Simulation summary

rock-salt TaC (Fm-3m)
functional: GGA-PBEsol
remark: doubtful
electron-phonon coupling strength λ: 0.760
lab value: electron–phonon coupling constant = 0.62

NbRuSi (F-43m), same cell size and shape as VRuSi
functional: r²SCAN
remark: doubtful
electron-phonon coupling strength λ: 1.543
mean free path of electrons at 300 K: 1.286 nm